First-principles data

The reaction O-H* + Hf(NEtMe)4 → O-Hf(NEtMe)3* + HNEtMe (Hf(NEtMe)4 = tetrakis(ethylmethylamido)hafnium) at a full inhibitor layer of bis(dimethylamino)dimethylsilane (bound by SiMe2(NMe2)2 + H* → SiC4H12N* + C2H7N; 1.7 per nm²), less one molecule per cell, on amorphous HfO2 with 6.7×10¹⁴ OH/cm² (A = 1.19 nm² per cell) was studied in HSE06-D3(BJ)//r²SCAN+rVV10 (remark: not checked against measurements; one patch of a glass that a learned potential made; other bonds change too), where its transition-state level, with the zero of energy at the separated reactants equals -1.62 eV, its TS energy on the inhibited surface relative to that on the uninhibited surface, each at its best site equals 0.58 eV, its reaction energy before product desorption, relative to the separated reactants equals -1.64 eV and its reaction energy from the separated reactants to the separated products equals -2.68 eV. the H2O* + I* → HI* + OH* step on the (0001) surface of Co was studied in harmonic transition-state theory on r²SCAN+rVV10//rev-vdW-DF2 (remark: the same calculation in rev-vdW-DF2 missed its lab check on barriers), where its log10 k_fwd (s⁻¹ per site, unit coverages) at 200 °C equals -3.1, its log10 k_fwd (s⁻¹ per site, unit coverages) at 300 °C equals -0.4, its log10 k_fwd (s⁻¹ per site, unit coverages) at 400 °C equals 1.4 and its log₁₀(k_−1/s⁻¹), reverse step, per site with θ = 1 for each reacting adsorbate, T = 300 °C equals 10.8. Within r²SCAN + T-matrix and Boltzmann transport, Nb substituting for Ga (NbGa) in monoclinic Ga2O3 (octahedral Ga site, +2 charge state, free-carrier scattering neglected, defect concentration 1×10²⁰ cm⁻³, directionally averaged) (remark: this method missed its lab check on dopants that give free carriers) is found to have a lattice thermal conductivity at room temperature with defect scattering from the mass difference only of 18.5 W m⁻¹ K⁻¹. Within PBEsol, the step running along [-12-10] that results from misorientation towards (0001) on the (10-11) surface of hexagonal Ru (P6_3/mmc) (vicinal surface: (30-34), unreconstructed, step height: one layer, terrace width: 15.6 Å, terrace termination: short d12, edge termination: lowest PBEsol energy, min. CN: 7 (Ru), site average: Ru atoms with CN 9, r_cut = 3.15 Å) is found to have a displacement Δz from the ideal bulk site along the outward normal of the vicinal surface of -0.04 Å, an average bond length change relative to bulk of -0.9 % and a centre of gravity of the occupied d states referenced to the Fermi energy of -2.73 eV. Si-terminated C11b WSi2(101) with a flat, clean surface (cut with its top layer 0.99 Å above the next (W) layer, primitive surface cell) was studied in r²SCAN + Boltzmann transport (remark: this method missed its lab check on pure metals), where its fraction of drift momentum lost in surface scattering, 1 - p (0 if specular) equals 0.482, its excess resistivity × film thickness per surface, thick-film limit, mean over current directions equals 48.72 μΩ cm nm, its resistivity increase due to surface scattering times film thickness, per surface, for thick films carrying current along [010] equals 5.27 μΩ cm nm, its resistivity increase due to surface scattering times film thickness, per surface, for thick films carrying current along [10-1] equals 90.70 μΩ cm nm, its diffuse scattering fraction 1 - p before relaxation (0 for specular scattering) equals 0.480 and its excess resistivity × film thickness per surface, thick-film limit, assuming completely diffuse surface scattering equals 101.11 μΩ cm nm. The reaction B-O + HF → B-F + H-O of one molecule with one B-O bond in borosilicate glass (BSG) with 4 B atoms per 15 Si atoms (Si30B8O72 cell) (at one 1.37 Å bond picked for a low transition state, with the attacked B bonded to 3 O, and the leaving O to 1 B and 1 Si at an angle of 124° to the bond, in the product) was studied in r²SCAN+rVV10 (remark: the glass is a bond-switching model), where its Bader effective charge of the B being attacked equals 2.46 e, its QTAIM charge of the leaving O atom equals -1.45 e, its q_Bader(F of the molecule) equals -0.85 e and its transferred-H Bader charge equals 0.66 e. Within ωB97X-D3(BJ), the reaction of RhCl(CO)2 with HCOOH to form Rh(HCOO)(CO)2 and HCl in the gas phase is found to have a reacting Rh-Cl bond length in reactant 1 of 2.24 Å, a Mayer bond order of the reacting Rh-Cl bond in the first reactant of 0.84, a Hirshfeld charge of Rh in the first reactant of 0.27 e, a length of the reacting H–O bond in the second reactant of 0.97 Å and a second-reactant Mayer bond order for the H–O bond that undergoes reaction of 0.95. An interstitial N atom (N_i) in ZnO (total magnetization (μB): 0 for q = +3, 1 for q = +2) was studied in HISS (remark: the same atoms are lower as another defect; one charge is never the lowest (negative U); such barriers missed their lab check, and real ones can be far lower), where its Eb (Marcus), electron capture, q = +3 equals 0.09 eV, its classical hole trapping barrier from configuration-coordinate potential energy curves, defect charge +2 before capture equals 0.05 eV and its ΔEb for h⁺ capture (Marcus), initial charge state +2 equals 0.05 eV. a cluster of 4 Co atoms on TiN(111) where the next N layer is replaced in full by F was studied in r²SCAN+rVV10 (remark: an idealized termination; this method missed its lab check; reactions weren't searched for, so a lower one may exist), where its energy of the surface-bond-breaking configuration relative to the lowest-energy intact configuration equals -2.35 eV. CH3CH(OH)CH2NCH2 adsorbed on Ni-terminated δ-Ni2Si(100) (axes b < a < c) was studied in optB88-vdW//rev-vdW-DF2 (remark: the same calculation in rev-vdW-DF2 missed its lab check on binding energies), where its ΔG of adsorption at 200 °C and a pressure of 10 Pa, harmonic adsorbate model equals -0.51 eV, its ΔG of adsorption at 300 °C and a pressure of 10 Pa, harmonic adsorbate model equals -0.23 eV and its ΔG of adsorption at 400 °C and a pressure of 10 Pa, harmonic adsorbate model equals 0.05 eV. Within HSE06, N on O's site in amorphous In-Ga-Zn oxide (In:Ga:Zn = 2:3:1) (at an O site originally bonded to Ga at 1.91 Å, Zn at 1.95 Å, Zn at 1.98 Å, In at 2.20 Å) (remark: a learned potential made the glass; not checked against measurements, and a related check on crystals missed; a single hole may be bound too weakly; one site in one model; includes a lasting rearrangement of the glass) is found to have a (+1/0) thermodynamic transition level below the conduction band edge of 0.72 eV and a (+1/0) thermodynamic transition level above the valence band edge of 2.01 eV. Within r²SCAN ΔSCF on r²SCAN+rVV10 geometries, a C atom (in C9H24N3Zr; bonded to 3 H and N; 3.3 Å above the adsorbate-free surface's top heavy atom) of the adsorbed product of the step O-H* + Zr(NEtMe)4 → O-Zr(NEtMe)3* + HNEtMe on α-cristobalite SiO2(101) with 4.9 single silanols per nm² (coverage 0.61 per nm²) (remark: its lab check passed, but had no case like this; the product may have lower forms) is found to have a C 1s core ionization energy (relative to the vacuum level of the surface with no adsorbate, calibrated using one experimental peak) of 291.06 eV. Al-substituted rutile TiO2 (16-f.u. supercell, 2 Al_Ti, 1 oxygen vacancy) (lowest-energy configuration found, (101) film coherently strained to MoO2, space group P1) was studied in r²SCAN+rVV10 (remark: not checked against measurements; the rutile cell can't hold a distortion that may lower it; for one orientation of the dopants), where its ⟨Al–X⟩ bond length equals 1.926 Å, its shortest bond distance involving aluminum equals 1.854 Å, its ECoN(Al) equals 5.8, its maximum Al displacement from the ideal position equals 0.09 Å, its ⟨Ti–X⟩ bond length equals 1.937 Å and its shortest bond distance involving titanium equals 1.727 Å. A free-standing 1.78 nm thick (111) film of Ir (Fm-3m) (8 atomic layers, with 7.8 F atoms/nm² adsorbed in an ordered layer on the top face, 300 K, current along [1-21]) was studied in PBEsol + non-self-consistent spin-orbit coupling on rescaled r²SCAN geometries (remark: not checked against measurements), where its conductance per unit width in the ballistic limit equals 32.4 G₀/nm, its specific ballistic conductance Gb/A equals 1.42 ×10¹⁵ S/m², its ballistic conductance per unit area normalised by its bulk value equals 0.739, its conductivity ratio σ/σ_bulk assuming equal, constant relaxation times equals 0.559 and its ballistic conductance ratio G/G_clean (same crystallographic direction) equals 0.892. Within r²SCAN+rVV10, the reaction NH3(g) → NH2* + H* (dissociative adsorption; NH2 goes to the Al atom and H to the N atom) at two bonded surface atoms (bare Al and bare N) on AlN(11-20) clean surface (A = 1.07 nm² per surface cell) (remark: this method missed its lab check on barriers) is found to have an activation energy from the adsorbed state of 1.29 eV, a ΔE‡ measured from the infinitely separated reactants of -0.70 eV and an Ea,rev of 0.91 eV. Within ωB97M-V//ωB97X-D3(BJ), the gas-phase dissociative electron attachment e⁻ + EtCHO → C2H5⁻ + HCO (parent molecule: propanal) (remark: not checked against measurements) is found to have a thermodynamic threshold energy at 0 K of 3.79 eV. A surface O atom (bonded to 2 Al, and to Zn of the adsorbate; accepting an H bond from O; 0.1 Å below the adsorbate-free surface's top heavy atom) beside the adsorbed product of the step O-H* + ZnEt2 → O-ZnEt* + C2H6 on hydroxylated α-Al2O3(0001), with 15.3 bridging OH per nm² (coverage 0.73 per nm²) was studied in r²SCAN ΔSCF on r²SCAN+rVV10 geometries (remark: its lab check passed, but had no case like this; the product may have lower forms), where its O 1s core ionization energy (relative to the vacuum level of the surface with no adsorbate, calibrated using one experimental peak) equals 533.45 eV, its O 1s core-level shift with respect to the substrate line equals -0.79 eV, its O 1s CLS in the initial-state approximation, relative to the substrate peak equals -0.86 eV and its O 1s final-state shift vs. the substrate line equals 0.07 eV. Within ωB97M-V//PBE0-D3(BJ), the gas-phase reaction Si(OtBu)4 + H2S → Si(OtBu)3(SH) + tBuOH (remark: not checked against measurements) is found to have a reaction enthalpy at 298 K of 68.3 kJ mol⁻¹, a ΔG (298 K, 1 bar) of 53 kJ mol⁻¹, a ΔG (500 K, 1 bar) of 40 kJ mol⁻¹ and a ΔG (700 K, 1 bar) of 27 kJ mol⁻¹. Within harmonic transition-state theory on optB88-vdW//rev-vdW-DF2, surface decomposition of Al(CH3)2Cl* to Al(CH3)2* + Cl* on the Al termination of Al3Ti(110) (remark: the same calculation in rev-vdW-DF2 missed its lab check on barriers; only an estimate, as no saddle converged) is found to have a log₁₀(k_−1/s⁻¹), reverse step, per site with θ = 1 for each reacting adsorbate, T = 300 °C of 12.1 and a common logarithm of the reaction probability per molecule striking the surface from the gas at 300 °C of 0.0. Cu substituting for In (CuIn) in bixbyite In2O3 (1×10²⁰ uncharged defects per cm³ on S6 indium positions, spin state with 2S = 2) was studied in PBEsol (partly with r²SCAN force constants) + T-matrix and Boltzmann transport (remark: the same calculation in r2SCAN missed its lab check; leaves out scattering by the defect's spin or reorientation), where its κph at room temperature for a 20 nm phonon-boundary scattering length equals 3.47 W m⁻¹ K⁻¹, its κph at room temperature for a 100 nm phonon-boundary scattering length equals 5.81 W m⁻¹ K⁻¹ and its κph at room temperature for a 1000 nm phonon-boundary scattering length equals 9.78 W m⁻¹ K⁻¹. Within r²SCAN+rVV10, the reaction In-O + H2O → In-OH + H-O of one molecule with one In-O bond in amorphous-phase InGaZnO4 (at one 2.27 Å bond picked as typical, with the attacked In bonded to 6 O, and the leaving O to 2 Ga, 1 Zn and 1 In at angles of 95°, 96° and 96° to the bond, with the molecule beside it, before it reacts) (remark: a learned potential made the glass; other bonds change too) is found to have a d(In–O) between the attacked and leaving atoms of 2.25 Å, a distance between the attacked In and the O of the molecule of 3.04 Å, an O(molecule)–H(transferred) distance of 1.02 Å and an O(leaving)–H(transferred) distance of 2.90 Å. the reaction RhCl(PF3)2(g) → Rh(s) + 2 PF3(g) + 1/2 Cl2(g) was studied in r²SCAN+rVV10//rev-vdW-DF2 (remark: this method missed its lab check, putting depositions too far uphill), where its electronic contribution to the reaction energy equals 1.32 eV, its reaction free energy ΔG(T = 200 °C, pi = 1 bar for each gas) equals 0.20 eV, its reaction free energy ΔG(T = 300 °C, pi = 1 bar for each gas) equals -0.01 eV and its reaction free energy ΔG(T = 400 °C, pi = 1 bar for each gas) equals -0.21 eV. Within r2SCAN, oxygen-vacancy–hydrogen complex near the amorphous SiO2/amorphous InGaZnO4 interface (model no. 2) (a-InGaZnO4 side of interface 2, d = 6.4 Å) (remark: one site in one model; the passivant doesn't stay bonded at the defect; this method missed its lab check) is found to have a length of the O-H bond, charge +3 of 0.967 Å, an oxygen–hydrogen harmonic stretching wavenumber, charge state +3 of 3734 cm⁻¹, an anharmonic ν(O-H), q = +3 of 3560 cm⁻¹, a harmonic O–²H stretching frequency, charge state +3 of 2718 cm⁻¹ and an anharmonic O-D LVM wavenumber, q = +3 of 2626 cm⁻¹. the aqueous conversion of [MoOCl(OH)3(H2O)]⁻ (distorted octahedral, doublet) to [MoOCl(OH)3]⁻ (trigonal bipyramidal, doublet) (any H2O consumed or released counted as liquid water) was studied in LC-ωPBE-D3(BJ)/SMD//B3LYP-D4 with no outer waters (remark: not checked against measurements), where its standard Gibbs free energy change at 25 °C equals -14.5 kJ mol⁻¹. Within optB88-vdW//rev-vdW-DF2, the Al/Sc-terminated Al3Sc(111) surface with adsorbed Al(N(CH3)2)2Cl (remark: the same calculation in rev-vdW-DF2 missed its lab check on binding energies) is found to have a ΔG of adsorption at 200 °C and a pressure of 10 Pa, harmonic adsorbate model of -0.69 eV, a ΔG of adsorption at 300 °C and a pressure of 10 Pa, harmonic adsorbate model of -0.38 eV and a ΔG of adsorption at 400 °C and a pressure of 10 Pa, harmonic adsorbate model of -0.07 eV. H2O adspecies on the Si termination of NbSi2(10-12) was studied in optB88-vdW//rev-vdW-DF2 (remark: the same calculation in rev-vdW-DF2 missed its lab check), where its adsorbate binding energy (negative = attractive) equals -0.47 eV. the reaction Al(N(CH3)2)(Cp)* → Al(N(CH3)2)* + (Cp)* on Al-terminated RuAl(100) was studied in harmonic transition-state theory on RPBE//rev-vdW-DF2, where its base-10 logarithm of the forward reaction rate constant in s⁻¹ at 200 °C equals 7.3, its base-10 logarithm of the forward reaction rate constant in s⁻¹ at 300 °C equals 8.2, its base-10 logarithm of the forward reaction rate constant in s⁻¹ at 400 °C equals 8.9 and its log₁₀(k_−1/s⁻¹), reverse step, per site with θ = 1 for each reacting adsorbate, T = 300 °C equals 6.9. gaseous AgMe⁺ (doublet, cation of: methylsilver) was studied in ωB97X-D3(BJ), where its net atomic charge of silver in the Hirshfeld scheme equals 0.78 e, its total Hirshfeld charge of the methyl group equals 0.22 e, its Hirshfeld atomic spin population of silver equals 0.32 and its net Hirshfeld spin population (α − β) on Me equals 0.68. the reaction Ru(acac)2(CO)2(g) + 8 AlH3(N(CH3)3)(g) → RuAl6(s) + 2 AlH2(acac)(g) + 8 N(CH3)3(g) + 2 CO(g) + 10 H2(g) (acac: acetylacetonate) was studied in ωB97M-V with measured sublimation enthalpies and rev-vdW-DF2's formation energy of the solid (remark: this method missed its lab check), where its heat of reaction at 298 K (ΔH) equals -2.80 eV. The band of the Si-O stretch of O bonded to Ge and Si (mixed with the Ge-O stretch of O bonded to Ge and Si; one mode per cell) at the reacting site after the step O-H* + SiMe3(NMe2) → O-SiMe3* + HNMe2 on Ge(100)-(2×1), with one OH and one H on each dimer, and every OH on the same side of the row (1.3 nm² cell) was studied in rev-vdW-DF2 (remark: the product may have lower forms), where its mean bond distance of the stretching bonds equals 1.684 Å. Within DD-r²SCAN, an O–C defect pair (ON–CN) in cubic BN (F-43m) (lowest-energy configuration for each charge state) (remark: not checked against measurements) is found to have a P_min (q = 0), lowest principal value of the elastic dipole tensor Pij (P > 0 for expansion) of 4.9 eV, an intermediate principal elastic dipole component, charge 0 (sign convention: positive = expansive) of 5.2 eV and an elastic dipole tensor, max. principal value (q = 0, > 0 for expansion) of 6.9 eV. An O atom (bonded to 2 In and 2 Ga; 3.67 Å from the defect) at an O vacancy (charge 0; the missing O was bonded to 4 In; nearest metals In at 1.6 Å, In at 2.0 Å, In at 2.2 Å, In at 2.6 Å and Ga at 3.7 Å) in amorphous indium gallium zinc oxide with an atomic ratio of In:Ga:Zn = 4:1:1 was studied in r2SCAN (remark: such values missed their lab check; a learned potential made the glass; it may ionize in a larger cell; the sign means little, as η is near 1), where its ¹⁷O quadrupolar coupling constant C_Q equals -2.87 MHz and its quadrupolar asymmetry parameter ηQ equals 0.95.